* Ta5Ru (space group Cmmm), (010) surface, 20.5 Å film: DFT-LDA D(E) averaged from about 0.2 eV below to about 0.2 eV above EF 0.884 states/eV per atom
* In6GaSn2 (space group C2/m), (100) slab, 12.4 Å film: mBEEF (remark: doubtful) D(E) averaged from about 0.2 eV below to about 0.2 eV above EF 0.451 states/eV per atom
* BaAuIn2Si (space group I4mm), (100) slab, 4.6 Å film: DFT (PBEsol) specific surface energy 0.75 J m-2
* Hf2ZnC (space group P63/mmc): optPBE-vdW D(E) averaged from about 0.4 eV below to about 0.4 eV above EF 0.596 states/eV per atom
* Ti2MnSeS5 (space group Cm): HSE06 hybrid DFT (remark: doubtful: it includes the strain energy of another functional's geometry) enthalpy of formation -1.13 eV/atom
* Sr3CaAl8 (space group P3m1), Sn substituting for Al (site 1 of 4), 1 in 24: r2SCAN+SOC D(E) averaged from about 0.4 eV below to about 0.4 eV above EF 0.457 states/eV per atom
* MgAuO2 (space group Cmmm): SevenNet-0 (machine-learned potential) arithmetic mean of the Voigt and Reuss shear moduli 41.77 GPa, Young's modulus (Voigt–Reuss–Hill average) 112.8 GPa, Poisson's ratio (Voigt–Reuss–Hill average) 0.350, polycrystalline longitudinal elastic wave velocity vl 4.648 km/s, shear sound speed (polycrystalline) 2.232 km/s, Debye temperature from elastic wave velocities 321.6 K
* Ta3Pd (space group Pm-3n), Au substituting for Pd, 1 in 8: r2SCAN meta-GGA lattice parameter a 5.170 Å, ⟨d⟩ from the doped site to its 12 NNs 2.907 Å, volume change per atom 0.331 %